With PBEsol ΔSCF on r2SCAN+rVV10 geometries, we obtain for a C atom (in C6H18N3O3Sn; bonded to 3 H and N; one of 5 alike) of the adsorbed product of the step O-Sn(NMe2)3* + O3 → O-Sn(NMe2)2(NMeCH2-OOOH)* (earlier: Sn(NMe2)4 binds at O-H and loses NMe2 as HNMe2) on (101)-oriented α-cristobalite SiO<sub>2</sub> with a single-silanol surface concentration of 4.9 × 10¹⁴ cm⁻² (adsorption density 0.61 nm⁻²) (remark: not checked against measurements; the product may have lower forms) a C 1s binding energy shift with respect to C bound to 3 H and one N in gas-phase TDMASn of 0.35 eV.
With r2SCAN ΔSCF on r2SCAN+rVV10 geometries, we obtain for a C atom (bonded to H and 2 C; one of 4 alike) of intact adsorbed benzotriazole on Ru(0001), with a quarter layer of O in hcp hollows (2×2) (coverage 0.99 per nm²) (remark: not checked against measurements) a core-level C 1s binding-energy shift (relative to C bonded to H and 2 C in gaseous benzotriazole, 1.38 and 1.40 Å from its heavy neighbours, after adding the adsorbate-free surface's work function) of -1.40 eV, an initial-state part of the C 1s shift (relative to C bonded to H and 2 C in gaseous benzotriazole, 1.38 and 1.40 Å from its heavy neighbours, after adding the adsorbate-free surface's work function) of 1.20 eV and a final-state (screening) part of the C 1s shift (relative to C bonded to H and 2 C in gaseous benzotriazole, 1.38 and 1.40 Å from its heavy neighbours, after adding the adsorbate-free surface's work function) of -2.60 eV.
Calculations on a C atom (bonded to H, O and 2 C) of intact adsorbed iPrOH on bare (0001) surface of α-Al<sub>2</sub>O<sub>3</sub> (adsorption density 0.73 nm⁻²) with PBEsol ΔSCF on r2SCAN+rVV10 geometries (remark: not checked against measurements) yield a core-level C 1s binding-energy shift (relative to C bonded to H, O and 2 C in gaseous iPrOH) of 0.45 eV.